Calculated properties

rhombohedral Sr₂HgUO₆ (space group R-3m, #166), temperature: 300
functional: r2SCAN meta-GGA
phonon mean free path at which the normalized cumulative κ_L reaches 0.5 (BTE with r2SCAN, T = 300 K): 43.7 nm